DFT results

At the ωB97M-V/SMD//B3LYP-D4 level, the first transition state in the aqueous cleavage of the Si-Si bond of Si(OH)-Si at a corner of a ten-atom cage cut from silicon and capped with H, as on a (111) face (a cluster model of silicon) by HF (3 further explicit waters, etchant at 1 mol/L, associative path; at this point: Si-F forms and 2 H transfers) shows a Wiberg bond order (WBO) of the silicon–silicon bond to the leaving group of 0.80, a partial charge on the central Si from IAO population analysis of 0.74 e, an intrinsic atomic orbital (IAO) charge of the departing silicon of 0.06 e and a Wiberg bond index of the forming Si–F bond of 0.29.